Q: What does HSE06 give for a substitutional nitrogen impurity at the oxygen site (N_O) in ferroelectric orthorhombic HfO₂ (oxygen site having 3 hafnium neighbours, mean distance 2.10 Å, excess of spin-up over spin-down worth 1 μB at charge +2 and 0 μB at charge +1, charge +2 relaxed to a metastable form) (remark: such values missed their lab check)?
A: The photoluminescence linewidth at 0 K for recombination of a conduction-band electron with the defect in charge state +2 is 0.56 eV.

Task: estimate the DD-r²SCAN result for Zn on Si's site in 4H-SiC [P63mc] (on the hexagonal site of Si, net spin 3 μB at charge +1 and 2 μB at charge 0) (remark: the spin is unsure; such values missed their lab check).
Answer: photoluminescence linewidth at 0 K for recombination of a conduction-band electron with the defect in charge state +1 0.33 eV

Q: What does HISS give for a substitutional nitrogen impurity at the oxygen site (N_O) in monoclinic ZrO₂ (oxygen site having 3 zirconium neighbours, mean distance 2.09 Å, excess of spin-up over spin-down worth 0 μB at charge +3 and 1 μB at charge +2, charge +3 relaxed to a metastable form) (remark: one charge is never the lowest (negative U); a lower electronic state was found; such values missed their lab check)?
A: The photoluminescence linewidth at 0 K for recombination of a conduction-band electron with the defect in charge state +3 is 0.66 eV.